Simulation summary

Q: What does r2SCAN+rVV10 give for the reaction Ru(tmm)(CO)3 → Ru(tmm)(CO)2* + CO (Ru(tmm)(CO)3 = tricarbonyl(trimethylenemethane)ruthenium) on Si(100)-(2×1) surface with one OH and one H per dimer and all OH groups aligned on one side of the row (1.18 nm² surface unit cell)?
A: The bond distance of the new Ru-O bond in the final state is 2.23 Å.

Task: estimate the r2SCAN+rVV10 result for the reaction Ru(tmm)(CO)3 → Ru(tmm)(CO)2* + CO (Ru(tmm)(CO)3 = tricarbonyl(trimethylenemethane)ruthenium) on OH/H2O-terminated GaN(0001), with OH on 3/4 and H2O on 1/4 of the topmost Ga atoms (1.05 nm² surface unit cell) (remark: the polar slab has an unscreened field; the slab has a lower form).
Answer: bond distance of the new Ru-O bond in the final state 2.32 Å

Task: estimate the r2SCAN+rVV10 result for the reaction O-H* + RuCpEt(CO)2 → O-RuEt(CO)2* + CpH (RuCpEt(CO)2 = dicarbonyl(cyclopentadienyl)(ethyl)ruthenium) on w-CoO(0001) with a bridging OH density of 5.7 × 10¹⁴ cm⁻² (Co native oxide model) (1.40 nm² surface unit cell).
Answer: bond distance of the new Ru-O bond in the final state 2.06 Å

Q: What does r2SCAN+rVV10 give for the reaction O-H* + Ru(acac)3 → O-Ru(acac)2* + Hacac (Ru(acac)3 = tris(acetylacetonato)ruthenium) on hydroxylated m-ZrO2(-111) with 4.5 bridging OH/nm² (1.33 nm² surface unit cell)?
A: The bond distance of the new Ru-O bond in the final state is 1.88 Å.

Q: What does r2SCAN+rVV10 give for the reaction RuCp2 → Ru(C5H5)* + C5H5* (opening one of the surface's Si-O bonds; RuCp2 = bis(cyclopentadienyl)ruthenium) on α-cristobalite SiO2(101) with 4.9 Cl per nm² (1.63 nm² cell) (remark: other bonds change too)?
A: The bond distance of the new Ru-O bond in the final state is 2.13 Å and the bond distance of the new C-Si bond in the final state is 1.87 Å.